DFT results

A (10-10) film of Mg3La3PdIn2 (about 13 Å thick (on the ordered crystal's own axes)) was studied in MS0, where its work function equals 3.00 eV.

The (1 0 1) face of tetragonal yttrium tetraboride (YB₄) [No. 127] (film 3.5 angstroms in thickness) was studied in HSE06, where its work function equals 4.11 eV. In the lab, YB4 (phase not stated) shows a work function of 3.2 eV (1530 to 1890 K, Richardson value, powder cathode on Ta after conditioning, thermionic emission).

Within MS0, the (1 0 0) face of tetragonal HfNb₂Si₂ [No. 127] (film 6.8 angstroms in thickness) is found to have a work function of 4.01 eV.

The (0 0 1) face of cubic ordered Si₀.₅Sn₀.₅ [No. 199] (14.3 Å film with H-terminated surfaces) was studied in HSE06, where its work function equals 4.36 eV.

Within r2SCAN, the (1 0 0) face of tetragonal UAsS [No. 139] (film 7.6 angstroms in thickness) (remark: doubtful) is found to have a work function of 4.80 eV.

Within HSE06, the (10-10) face of hexagonal dizirconium silicide (Zr₂Si) [No. 189] (film 6.3 angstroms in thickness) is found to have a work function of 3.72 eV.

Within PBEsol, the (010) surface of Ba3In2Bi4 [C2/m] (4.9 Å film) is found to have a work function of 3.07 eV.

Within r2SCAN, the (11-20) surface of B2PSb [R3m] (5.2 Å film) is found to have a work function of 5.51 eV.

Within LDA, the (1 0 0) face of tetragonal Pt₂CuZn [No. 139] (film 9.9 angstroms in thickness) is found to have a work function of 5.32 eV.

Within HSE06, a film, in (001) orientation, of Sc₆Ag₅Sn (slab thickness ca. 7 Å, Miller indices {110} in the underlying cubic lattice, Cd substitution at the outermost Ag positions) is found to have a work function of 4.06 eV.

Within r2SCAN, the (1 1 0) face of tetragonal Zr₂FePd [No. 123] (film 4.5 angstroms in thickness) is found to have a work function of 3.69 eV.

Within r2SCAN, the (10-10) face of hexagonal Ta₂Fe₃Co [No. 194] (film 4.1 angstroms in thickness) is found to have a work function of 4.22 eV.

Within AM05, a film, in (100) orientation, of Zr₂ZnAl (thickness ≈ 11 Å, indexed as {110} in the underlying tetragonal cell, Tl substituted for the outermost Al) is found to have a work function of 3.36 eV.

Within MS-B86bl, the (0 1 0) face of orthorhombic chromium diarsenide (CrAs₂) [No. 36] (film 22.7 angstroms in thickness) is found to have a work function of 4.79 eV.

Within HSE06, the (10-10) face of hexagonal Y₃PtAl₃Ge₂ [No. 189] (film 6.0 angstroms in thickness) is found to have a work function of 3.24 eV.

The (0 0 1) face of monoclinic La₂Rh₂Zn [No. 15] (film 3.8 angstroms in thickness) was studied in PBEsol, where its work function equals 2.86 eV.

Within HSE06, the (010) surface of Ba4SrAu [P21/m] (8.4 Å film) is found to have a work function of 2.23 eV.

Within HSE06, the (1 1 0) face of monoclinic Ba₂Sr₈Mg [No. 12] (film 6.1 angstroms in thickness) is found to have a work function of 2.41 eV.

The (1 1 0) face of tetragonal Pd₄NiAl₅ [No. 123] (film 4.2 angstroms in thickness) was studied in r2SCAN, where its work function equals 4.84 eV.

Within HSE06, the (1 0 0) face of orthorhombic AuCuZn₂ [No. 59] (film 8.8 angstroms in thickness) is found to have a work function of 4.70 eV.

The (1 1 0) face of monoclinic Sc₈AgGa₂ [No. 12] (film 4.4 angstroms in thickness) was studied in r2SCAN, where its work function equals 3.21 eV.

The (0 1 0) face of orthorhombic Au₃Sn₂ [No. 43] (film 3.5 angstroms in thickness) was studied in LDA, where its work function equals 4.53 eV.

The (0 1 0) face of monoclinic Sr₃Mg₂Al₄ [No. 12] (film 4.8 angstroms in thickness) was studied in optB88-vdW, where its work function equals 2.51 eV.

The (1 1 0) face of tetragonal TaCu₂Al [No. 99] (film 6.0 angstroms in thickness) was studied in WC, where its work function equals 4.14 eV.

The (1 1 1) face of AuCu3-type YTl₃ (film 10.8 angstroms in thickness) was studied in sX-LDA, where its work function equals 3.99 eV.

The (100) surface of BaRhPdSb2 [P4/nmm] (4.7 Å film) was studied in r2SCAN+D3(BJ)+SOC, where its work function equals 3.33 eV.

The (1 0 0) face of tetragonal CaCu₂Al₂ [No. 139] (film 4.1 angstroms in thickness) was studied in PBEsol, where its work function equals 3.67 eV.

The (110) surface of ScAg4 [I4/m] (4.6 Å film) was studied in AM05, where its work function equals 3.91 eV.

A (100) film of La5Ir2Zn5 (about 12 Å thick (on the ordered crystal's own axes)) was studied in SG4, where its work function equals 2.55 eV.

Within SCAN+rVV10, the (1 0 0) face of tetragonal CaFeSn₃ [No. 107] (film 9.4 angstroms in thickness) (remark: doubtful: the cells may differ in a second way, such as a distortion that only some of them made, so their differences needn't come from the stated change) is found to have a work function of 4.06 eV.

Within PBEsol, the (1 0 0) face of monoclinic Ni₄ZnAl [No. 12] (film 15.3 angstroms in thickness) is found to have a work function of 4.56 eV.

The (11-20) face of rhombohedral Sc₂SbS [No. 160] (film 9.3 angstroms in thickness) was studied in LDA, where its work function equals 4.16 eV.